| Compound | Space group | Case | Functional | Remark | Result |
|---|---|---|---|---|---|
| a Si dangling bond (backed by three N) near the interface of Si3N4 on GaN(1-100) | - | 4.5 Å into the amorphous Si3N4 from interface 1, total charge 0, reaction: Si• + H2 → Si-H + H | LC-ωPBE | one path at one site in one model; the released atom ends up bonded, not free; not checked against measurements | barrier for the forward reaction 0.53 eV |
| bond-breaking step that turns adsorbed Hf(NH₃)Br₄ into adsorbed Hf(NH₂)Br₄ plus hydrogen adatom on Hf/N-terminated HfN(100) | - | - | r²SCAN+rVV10//rev-vdW-DF2 | this method puts whole depositions too far uphill | ΔE of reaction with adsorbates at infinite separation -0.75 eV |
| the reaction Ru(CO)5* → Ru(CO)4* + CO* on Ru(0001) precovered with 3.8 CO per nm² | - | 1.59 nm² cell | harmonic transition-state theory on r²SCAN+rVV10//rev-vdW-DF2 | the same calculation in rev-vdW-DF2 missed its lab check on clean surfaces' barriers; the saddle is mainly another motion than the bond's breaking; may be too fast, as any rise to the separated fragments isn't counted | log10 of the reactive sticking probability at 300 °C, assuming no blocking by the layer 0.0 |
| elementary step HCN* → CH* + N* over Al/Co-terminated CoAl(110) with 14.3 Al adatoms per nm² | - | surface cell area 0.91 nm² | rev-vdW-DF2 | this method missed its lab check on clean surfaces' barriers; the surface itself rearranges | reverse Ea relative to isolated adsorbed products 2.52 eV |
| monoclinic (P21/c) ZrO2 with Y on 6.25% of the cation sites and Mo on 3.12% of the cation sites | - | stress-free, one quasi-random Zr29Y2MoO64 cell | r²SCAN+rVV10 | - | mean atomic charge of Y from Bader analysis 2.24 e; mean atomic charge of Zr from Bader analysis 2.68 e; mean atomic charge of Mo from Bader analysis 2.84 e; mean atomic charge of O from Bader analysis -1.33 e |
| beta-gallium oxide | - | S–vacancy defect pair (S_O–V_Ga), charge -3, on the Ga site with 4 O at 1.84 to 1.87 Å, the Ga site with 4 O at 1.84 to 1.87 Å, the Ga site with 4 O at 1.84 to 1.87 Å and the O site with 3 Ga at 1.84 to 1.94 Å, atom: O with 3 Ga at 1.89 to 1.93 Å, 2.0 Å from the defect | r²SCAN ΔSCF | such values missed their lab check | O 1s core-level shift relative to the same site in the perfect crystal -2.01 eV; O 1s core-level shift with respect to the site-averaged pristine bulk value -1.91 eV; O 1s initial-state CLS vs. the equivalent site in defect-free bulk -2.09 eV; final-state relaxation contribution to the O 1s BE shift from the perfect-lattice value at the same site 0.08 eV |
| amorphous indium-gallium oxide (1:2 In:Ga) | - | O atom (bonded to 2 In and 2 Ga at 1.96 to 2.42 Å), pristine, quenched model 8 | HSE06 on r²SCAN geometries | such values missed their lab check; a learned potential made the glass | C_Q (e²qQ/h) of ¹⁷O 3.11 MHz |
| Cu₃Sn | Pmmn | D0ₐ-type (b < c < a), shear on the (001) plane in the [010] direction, all other stresses relaxed to zero | PBEsol | the same calculation in r2SCAN missed its lab check | ideal shear strength (first maximum of the true stress) 5.59 GPa |
| zinc-blende GaSb | F-43m | Cr on Ga's site, net spin 3 μB at charge 0 and 4 μB at charge -1 | r2SCAN | may be a broken-symmetry spin state; such values missed their lab check | ΔE_rel at q = 0, initial geometry q = -1 0.07 eV; Huang–Rhys factor S for relaxation in charge state 0 from the geometry of charge state -1 7.4; effective phonon frequency ħΩ for charge state 0 in the 0/-1 configuration coordinate diagram 8 meV; ΔE_rel at q = -1, initial geometry q = 0 0.07 eV; Huang–Rhys factor S for relaxation in charge state -1 from the geometry of charge state 0 7.4; effective phonon frequency ħΩ for charge state -1 in the 0/-1 configuration coordinate diagram 8 meV |
| F_O defect in a-In-Ga-Zn-O with a cation ratio of In:Ga:Zn = 1:2:1 | - | O site with Ga, Zn and In neighbors at 1.84, 1.92 and 2.10 Å in the pristine host, Fermi level at the CBM, relative to ½F₂ and ½O₂ | HSE06 | a learned potential made the glass; not checked against measurements; one site in one model; includes a lasting rearrangement of the glass | E^f (q = +1) -0.83 eV |
| the aqueous cleavage of the Si-H bond of SiF3-H by NH2O⁻ | - | 3 further explicit waters, etchant at 1 mol/L, associative path | r²SCAN-D4/SMD//B3LYP-D4 | this method missed its lab check; no saddle was found, so a constrained structure stands in for it | G_rel of the 1st TS (forming Si–O bond, 25 °C, zero at separated reactants) 37.7 kJ mol⁻¹ |
| hexagonal lanthanum oxide | P3̄m1 | vanadium substitutional on La, total spin moment of 1 μB in the +1 charge state and 2 μB in the 0 charge state | DD-r²SCAN | the host also self-traps holes; such values missed their lab check | vertical emission energy for recombination of a valence band hole with the defect in charge state 0 1.81 eV; vertical optical transition energy for hole ionization at q = +1 4.74 eV |
| RhCl(CO)₂* + Si* -> Rh(CO)₂* + SiCl* on Rh (111) | - | - | harmonic transition-state theory on optB88-vdW//rev-vdW-DF2 | the same calculation in rev-vdW-DF2 missed its lab check on barriers; a ligand is bound by another atom than usual | lg(k_rev/s⁻¹) at 300 °C, site-normalised, unit coverages 7.0 |
| solid Cu3(C5BrF6N2)3 (C5BrF6N2 has SMILES FC(F)(F)c1n[n-]c(C(F)(F)F)c1Br) | - | molecular crystal, space group P21/c, 8 formula units per primitive cell, an ordered model of a disordered crystal | rev-vdW-DF2 | - | average Cu-N bond distance 1.858 angstrom; closest approach of fluorine and carbon atoms in different molecules 2.90 angstrom; closest approach of bromine and fluorine atoms in different molecules 3.05 angstrom; nearest F–F distance between neighbouring molecules 2.74 angstrom; closest approach of bromine and copper atoms in different molecules 3.34 angstrom |
| the gas-phase dissociative electron attachment e⁻ + Si(OMe)3(dmp) → Si(OMe)2(dmp)⁻ (rearranged) + OCH3 | - | dmp: 3-dimethylaminopropyl | B2GP-PLYP-D3(BJ)//ωB97X-D3(BJ) | not checked against measurements | thermodynamic threshold energy at 0 K 4.13 eV |
| amorphous Si3N4 with 4.3 F and 4.3 NH per nm² | - | etch step (*N)SiF3 + CF4(g) → *N(CF3) + SiF4(g) (CF4 breaking the last Si-N back bond; once the site has reacted with 2 HF), at the Si that starts bonded to F at 1.57, F at 1.58, F at 1.58 and N at 1.67 Å, whose 1.67 Å bond breaks, 1.16 nm² cell | RPBE//r²SCAN+rVV10 | not checked against measurements; its edge-sharing tetrahedra may be unusually reactive; one patch of a glass that a learned potential made; one site of one small amorphous model; the surface is metastable, as it has a lower form | energy of the separated products relative to the separated reactants -0.64 eV; energy of the adsorbed products relative to the separated reactants -0.45 eV; energy required to desorb the volatile reaction product -0.19 eV |